Calculated properties

When tetragonal CuHf₃Ru₂ in P4/mmm is calculated with PET-OMat-S (machine-learned potential), the elastic constant C44 is 68.91 GPa, the Poisson's ratio (Hill average) is 0.303, the longitudinal speed of sound in a polycrystal is 4.508 km/s, the transverse speed of sound in a polycrystal is 2.396 km/s and the elastic Debye temperature is 309.8 K.
We ran GGA-PBEsol on cubic MoNb₂Ta in Fm3̄m and found that its elastic constant C44 is 36.68 GPa, its Drude plasma energy (mean over directions) is 8.623 eV, its resistivity times mean free path, ρλ (mean over directions) is 4.888 10⁻¹⁶ Ω m², its Poisson's ratio (Hill average) is 0.390, its longitudinal speed of sound in a polycrystal is 4.943 km/s and its transverse speed of sound in a polycrystal is 2.099 km/s.
When tetragonal Cd₄MgO₅ in I4̄ is calculated with MACE-MPA-0 (machine-learned potential), the elastic constant C44 is 37.10 GPa, the Poisson's ratio (Hill average) is 0.390, the longitudinal speed of sound in a polycrystal is 4.685 km/s, the transverse speed of sound in a polycrystal is 1.990 km/s and the elastic Debye temperature is 266.3 K.
When tetragonal AlAs₂In₂Sb in I4̄m2 is calculated with PET-MAD-S 1.6 (machine-learned potential), the elastic constant C44 is 36.26 GPa, the Poisson's ratio (Hill average) is 0.290, the Vickers hardness (empirical estimate) is 4.164 GPa, the longitudinal speed of sound in a polycrystal is 4.253 km/s, the transverse speed of sound in a polycrystal is 2.314 km/s and the elastic Debye temperature is 251.9 K.
We ran PET-OMAD-S (machine-learned potential) on rhombohedral GeMg₂Se₆Si in R3 and found that its elastic constant C44 is 23.44 GPa, its Poisson's ratio (Hill average) is 0.298, its longitudinal speed of sound in a polycrystal is 4.554 km/s, its transverse speed of sound in a polycrystal is 2.443 km/s and its elastic Debye temperature is 292.0 K.
When tetragonal B₂LaN₂Pt₂Y in P4mm is calculated with PET-OMat-S (machine-learned potential), the elastic constant C44 is 78.20 GPa, the Poisson's ratio (Hill average) is 0.301, the longitudinal speed of sound in a polycrystal is 5.332 km/s, the transverse speed of sound in a polycrystal is 2.848 km/s and the elastic Debye temperature is 393.1 K.
We ran PET-OMAD-S (machine-learned potential) on rhombohedral InSbSe₂ in R3̄m and found that its elastic constant C44 is 33.48 GPa, its Poisson's ratio (Hill average) is 0.333, its longitudinal speed of sound in a polycrystal is 3.409 km/s, its transverse speed of sound in a polycrystal is 1.707 km/s and its elastic Debye temperature is 191.9 K.
We ran SevenNet-l3i5 (machine-learned potential) on rhombohedral Se₃SiZn in R3̄ and found that its elastic constant C44 is 1.55 GPa and its Poisson's ratio (Hill average) is 0.341.
We ran PET-MAD-S 1.6 (machine-learned potential) on trigonal BiCsHSc in P3m1 and found that its elastic constant C44 is 11.16 GPa, its Poisson's ratio (Hill average) is 0.264, its longitudinal speed of sound in a polycrystal is 2.798 km/s, its transverse speed of sound in a polycrystal is 1.584 km/s and its elastic Debye temperature is 161.3 K.
When trigonal CsMg₂NaSb₂ in P3̄m1 is calculated with SevenNet-l3i5 (machine-learned potential), the elastic constant C44 is 9.75 GPa, the Poisson's ratio (Hill average) is 0.290, the longitudinal speed of sound in a polycrystal is 2.689 km/s, the transverse speed of sound in a polycrystal is 1.463 km/s and the elastic Debye temperature is 152.0 K.
We ran GGA-PBEsol on rhombohedral Ge₅SSe₂Te₂ in R3̄m and found that its elastic constant C44 is 69.76 GPa, its Poisson's ratio (Hill average) is 0.197, its longitudinal speed of sound in a polycrystal is 4.609 km/s, its transverse speed of sound in a polycrystal is 2.832 km/s and its elastic Debye temperature is 329.1 K.
We ran PET-OMat-S (machine-learned potential) on trigonal Al₂Ru₇ in P3̄m1 and found that its elastic constant C44 is 74.02 GPa, its Poisson's ratio (Hill average) is 0.327, its longitudinal speed of sound in a polycrystal is 5.985 km/s, its transverse speed of sound in a polycrystal is 3.034 km/s and its elastic Debye temperature is 419.9 K.
When tetragonal AgAs₂Ga₃Te₂ in P4̄m2 is calculated with PET-OMat-S (machine-learned potential), the elastic constant C44 is 24.96 GPa, the Poisson's ratio (Hill average) is 0.302, the longitudinal speed of sound in a polycrystal is 3.767 km/s, the transverse speed of sound in a polycrystal is 2.005 km/s and the elastic Debye temperature is 220.6 K.
We ran PET-OMAD-S (machine-learned potential) on tetragonal B₂VW₂ in P4/mbm and found that its elastic constant C44 is 216.6 GPa, its Poisson's ratio (Hill average) is 0.236, its longitudinal speed of sound in a polycrystal is 6.331 km/s, its transverse speed of sound in a polycrystal is 3.721 km/s and its elastic Debye temperature is 557.3 K.
When tetragonal Cu₆ScZr in P4/mmm is calculated with PET-OMat-S (machine-learned potential), the elastic constant C44 is 56.74 GPa, the Poisson's ratio (Hill average) is 0.379, the longitudinal speed of sound in a polycrystal is 5.052 km/s, the transverse speed of sound in a polycrystal is 2.230 km/s and the elastic Debye temperature is 304.2 K.
When Mg2GeO4 in I-42d is calculated with rigid-ion Morse (force field), the elastic constant C44 is 60.28 GPa, the highest zone-centre vibration of the computed cell is 872.8 cm⁻¹ and the Poisson's ratio (Hill average) is 0.362.
We ran MACE-MPA-0 (machine-learned potential) on LaTi2NiPd in I4mm and found that its elastic constant C44 is 20.59 GPa, its Poisson's ratio (Hill average) is 0.390, its longitudinal speed of sound in a polycrystal is 4.206 km/s, its transverse speed of sound in a polycrystal is 1.788 km/s and its elastic Debye temperature is 222.5 K.
We ran PET-OMAD-S (machine-learned potential) on hexagonal Cu₆InLi in P6̄m2 and found that its elastic constant C44 is 36.85 GPa, its Poisson's ratio (Hill average) is 0.337, its longitudinal speed of sound in a polycrystal is 4.506 km/s, its transverse speed of sound in a polycrystal is 2.236 km/s and its elastic Debye temperature is 320.0 K.
We ran PET-MAD-S 1.6 (machine-learned potential) on trigonal Al₂In₄N₅P in P3m1 and found that its elastic constant C44 is 45.36 GPa, its Poisson's ratio (Hill average) is 0.321, its Vickers hardness (empirical estimate) is 8.126 GPa, its longitudinal speed of sound in a polycrystal is 6.064 km/s, its transverse speed of sound in a polycrystal is 3.112 km/s and its elastic Debye temperature is 418.1 K.
We ran SevenNet-0 (machine-learned potential) on ZrHf2NbN4 in P4/mmm and found that its elastic constant C44 is 57.45 GPa, its Poisson's ratio (Hill average) is 0.355, its longitudinal speed of sound in a polycrystal is 6.235 km/s, its transverse speed of sound in a polycrystal is 2.954 km/s and its elastic Debye temperature is 435.3 K.
We ran EAM (force field) on tetragonal AgCuPt in P4/nmm (remark: doubtful: it relaxed to a cell whose proportions differ from the given one's by over 8%) and found that its elastic constant C44 is 59.22 GPa, its Poisson's ratio (Hill average) is 0.352, its longitudinal speed of sound in a polycrystal is 3.777 km/s, its transverse speed of sound in a polycrystal is 1.806 km/s and its elastic Debye temperature is 249.8 K.
When BaSrAuAg in F-43m is calculated with HISS, the elastic constant C44 is 12.71 GPa, the Poisson's ratio (Hill average) is 0.298, the longitudinal speed of sound in a polycrystal is 2.616 km/s, the transverse speed of sound in a polycrystal is 1.404 km/s and the elastic Debye temperature is 147.3 K.
When tetragonal AgMgP in P4/nmm is calculated with GGA-PBEsol, the elastic constant C44 is 39.32 GPa, the Poisson's ratio (Hill average) is 0.319, the longitudinal speed of sound in a polycrystal is 5.116 km/s, the transverse speed of sound in a polycrystal is 2.640 km/s and the elastic Debye temperature is 340.5 K.
When cubic Cd₂Si in Fm3̄m is calculated with vdW-DF2, the elastic constant C44 is 7.80 GPa, the Poisson's ratio (Hill average) is 0.389, the longitudinal speed of sound in a polycrystal is 2.812 km/s, the transverse speed of sound in a polycrystal is 1.201 km/s and the elastic Debye temperature is 136.4 K.
When trigonal Ba₃O₉SnZr₂ in P3̄m1 is calculated with rigid-ion Morse (force field), the elastic constant C44 is 107.8 GPa, the Poisson's ratio (Hill average) is 0.257, the longitudinal speed of sound in a polycrystal is 6.791 km/s, the transverse speed of sound in a polycrystal is 3.884 km/s and the elastic Debye temperature is 526.6 K.
When tetragonal Na₃S₄Ta in I4̄2m is calculated with HSE, the elastic constant C44 is 8.52 GPa, the Poisson's ratio (Hill average) is 0.364, the longitudinal speed of sound in a polycrystal is 3.477 km/s, the transverse speed of sound in a polycrystal is 1.609 km/s and the elastic Debye temperature is 176.8 K.
When Sr4ZnAu in P4/mmm is calculated with PET-OMat-S (machine-learned potential), the elastic constant C44 is 1.38 GPa and the Poisson's ratio (Hill average) is 0.381.
When rhombohedral Hg₃MgS₂Se₂ in R3m is calculated with MACE-MPA-0 (machine-learned potential), the elastic constant C44 is 11.89 GPa, the Poisson's ratio (Hill average) is 0.358, the longitudinal speed of sound in a polycrystal is 3.168 km/s, the transverse speed of sound in a polycrystal is 1.488 km/s and the elastic Debye temperature is 164.1 K.
We ran SevenNet-l3i5 (machine-learned potential) on tetragonal AuCu₂InSn₈ in I4/mmm and found that its elastic constant C44 is 2.30 GPa and its Poisson's ratio (Hill average) is 0.448.
We ran PET-OMAD-S (machine-learned potential) on trigonal HfN₆Nb₃V₂ in P3m1 and found that its elastic constant C44 is 144.0 GPa, its Poisson's ratio (Hill average) is 0.271, its longitudinal speed of sound in a polycrystal is 7.499 km/s, its transverse speed of sound in a polycrystal is 4.203 km/s and its elastic Debye temperature is 648.4 K.
When trigonal In₄NP₂Sb in P3m1 is calculated with PET-OMat-S (machine-learned potential), the elastic constant C44 is 19.62 GPa, the Poisson's ratio (Hill average) is 0.325, the Vickers hardness (empirical estimate) is 3.211 GPa, the longitudinal speed of sound in a polycrystal is 3.943 km/s, the transverse speed of sound in a polycrystal is 2.006 km/s and the elastic Debye temperature is 226.5 K.
When tetragonal AuTi₇ in P4/mmm is calculated with GFN1-xTB (tight binding), the elastic constant C44 is 70.71 GPa, the Poisson's ratio (Hill average) is 0.319, the longitudinal speed of sound in a polycrystal is 5.992 km/s, the transverse speed of sound in a polycrystal is 3.087 km/s and the elastic Debye temperature is 399.3 K.